{"formula": "Sn2CrMoS8", "sg": "P3m1, No. 156", "xc": "r2SCAN+rVV10", "remark": "not the ground state", "formation energy from the elements [eV/atom]": -0.5}
{"formula": "scheelite-type calcium wolframate", "case": "under biaxial strain of +0.75% in the (001) plane", "xc": "DFT-LDA", "strain energy per atom [meV atom⁻¹]": 0.732, "mean in-plane stress (negative in compression) [GPa]": 1.567}
{"formula": "Li2ScGaS4", "sg": "I-4, No. 82", "xc": "r2SCAN meta-GGA", "cell volume per atom [Å3/atom]": 22}
{"formula": "Ni2GaSi", "sg": "P63/mmc, No. 194", "xc": "DFT (PBEsol)", "B0 [GPa]": 176}
{"formula": "CsScO2", "sg": "P63/mmc", "case": "on the lattice of CsLuO2", "xc": "HSE06 hybrid DFT", "remark": "without LO-TO splitting", "top zone-centre optical mode [cm^-1]": 534}
{"formula": "Pd3Ni3Cu2AuIn3", "sg": "P-1, No. 2", "xc": "SevenNet-0 (machine-learned potential)", "remark": "doubtful: it relaxed to a cell whose proportions differ from the given one's by over 8%", "cell volume per atom [Å3/atom]": 15}
{"formula": "Ta6CN5", "sg": "Amm2, No. 38", "xc": "r2SCAN meta-GGA", "density of states N(E) averaged over approximately EF ± 0.4 eV [states/eV per atom]": 0.125}
{"formula": "A15 V3Au", "case": "under biaxial strain of +1.6% in the (110) plane", "xc": "DFT (PBEsol)", "remark": "without LO-TO splitting", "top zone-centre optical mode [cm^-1]": 237}
{"formula": "MgZnO2", "sg": "P4/mmm, No. 123", "case": "uniaxial strain ∥ [110]: +1%", "xc": "HSE06 hybrid DFT", "theoretical energy gap [eV]": 3.4, "experimental value": "Mg0.5Zn0.5O (alloy): band gap = 4.5 eV (film)"}
{"formula": "GaAl3AsSb3", "sg": "R3m, No. 160", "case": "uniaxial strain ∥ [1-100]: +3%", "xc": "DFT (PBEsol)", "remark": "without LO-TO splitting", "top zone-centre optical mode [cm^-1]": 346}
{"formula": "ZrIr2Zn", "sg": "P4/mmm", "case": "-0.75% biaxial strain in the (110) plane", "xc": "HSE12s", "theoretical energy gap [eV]": 0.0}
{"formula": "In4GaAs3Sb2", "sg": "R3m, No. 160", "case": "under biaxial strain of +1% in the (11-20) plane", "xc": "PET-OMAD-S (machine-learned potential)", "lowest zone-center optical phonon frequency (negative if imaginary) [cm^-1]": 26.64}
{"formula": "Sr2Ca2As2S", "sg": "I4/mmm, No. 139", "xc": "LDA (VWN)", "electron band mass [m_0]": 0.10}
{"formula": "Y2ZrZn3", "sg": "C2/m, No. 12", "xc": "r2SCAN meta-GGA", "density of states N(E) averaged over approximately EF ± 0.4 eV [states/eV per atom]": 0.834}
{"formula": "IrCoCu2Al4", "sg": "Cmm2", "xc": "mBEEF", "formation energy from the elements [eV/atom]": -0.6}
{"formula": "In4SSe", "sg": "C2/m", "case": "+1% biaxial strain in the (001) plane", "xc": "AM05", "density of states N(E) averaged over approximately EF ± 0.2 eV [states/eV per atom]": 0.296}
{"formula": "Sn2TaSe4Te2", "sg": "C2/m, No. 12", "case": "under biaxial strain of +1% in the (001) plane, other dimensions fixed", "xc": "rVV10", "⟨dNN⟩ [Å]": 2.735, "shortest Se–neighbor distance in the first coordination shell [Å]": 2.652, "d_max from Se to its first coordination shell [Å]": 2.865}
{"formula": "Sc2O2S (scandium oxysulphide)", "sg": "P63/mmc, No. 194", "xc": "DFT (PBEsol)", "remark": "without LO-TO splitting", "top zone-centre optical mode [cm^-1]": 605}
{"formula": "Sn2TiS6", "sg": "C2/m", "xc": "rVV10", "cell volume per atom [Å3/atom]": 23}
{"formula": "ZrAuIn", "sg": "F-43m, No. 216", "xc": "DFT (PBEsol)", "cell volume per atom [Å3/atom]": 22}
{"formula": "NaLiBe2Bi2", "sg": "P-3m1, No. 164", "xc": "PET-OMAD-S (machine-learned potential)", "Voigt–Reuss–Hill shear modulus [GPa]": 10.78, "Young's modulus E in the Hill approximation [GPa]": 29.08, "elastic stiffness coefficient c11 [GPa]": 86.79, "elastic stiffness coefficient c12 [GPa]": 26.93, "elastic stiffness coefficient c13 [GPa]": 12.71, "elastic stiffness coefficient c33 [GPa]": 38.94}
{"formula": "WB2 (tungsten diboride)", "sg": "Cmmm, No. 65", "xc": "r2SCAN meta-GGA", "density of states N(E) averaged over approximately EF ± 0.4 eV [states/eV per atom]": 0.427, "highest Γ-point phonon frequency of the simulation cell [cm^-1]": 872.8}
{"formula": "ThOsH6", "sg": "R-3m, No. 166", "xc": "r2SCAN meta-GGA", "electron band mass [m_0]": 0.89}
{"formula": "Ni2AuIn", "sg": "P4/mmm, No. 123", "xc": "HSE12s", "elastic stiffness coefficient c33 [GPa]": 193.1, "elastic stiffness coefficient c44 [GPa]": 95.93, "isotropic Poisson ratio (VRH)": 0.318, "longitudinal sound speed in the polycrystalline material [km s⁻¹]": 4.395, "speed of sound (shear waves, polycrystal) [km s⁻¹]": 2.270, "Debye temperature ΘD from the average sound velocity [K]": 311.7}
{"formula": "Y2Zn2Te", "sg": "P-6m2", "xc": "HSE06 hybrid DFT", "cell volume per atom [Å3/atom]": 25}
{"formula": "SrCaCd2Sn2", "sg": "P3m1, No. 156", "xc": "r2SCAN meta-GGA", "B0 [GPa]": 44}
{"formula": "Sc2GeTe", "sg": "P63/mmc", "xc": "DFT-LDA", "density of states N(E) averaged over approximately EF ± 0.2 eV [states/eV per atom]": 0.222}
{"formula": "TaS", "sg": "P63/mmc", "xc": "HSE06 hybrid DFT", "theoretical energy gap [eV]": 0.0}
{"formula": "Rb2K2SeS", "sg": "Pmn21, No. 31", "case": "under biaxial strain of -1% in the (010) plane", "xc": "DFT (PBEsol)", "lowest zone-center optical phonon frequency (negative if imaginary) [cm^-1]": 47.91, "mean electronic dielectric constant ε∞": 3.706, "isotropically averaged refractive index n(λ → ∞)": 1.925}
{"formula": "BaPt2Li4", "sg": "I4/mmm, No. 139", "xc": "MACE-MPA-0 (machine-learned potential)", "lowest zone-center optical phonon frequency (negative if imaginary) [cm^-1]": 53.50}
{"formula": "Sn3Se4Te2", "sg": "P-3m1, No. 164", "xc": "rVV10", "remark": "without LO-TO splitting", "top zone-centre optical mode [cm^-1]": 205}
{"formula": "LaSbS2F2", "sg": "Pmn21, No. 31", "xc": "r2SCAN meta-GGA", "d_max from La to its first coordination shell [Å]": 2.390}